Simulation summary

- electron-impact polar dissociation of LaF gas to F⁻ + La⁺: PBE0-D3(BJ)//ωB97X-D3(BJ) (remark: not checked against measurements; an atom's spin-orbit lowering may be too small) E_th (thermochemical, 0 K) 8.78 eV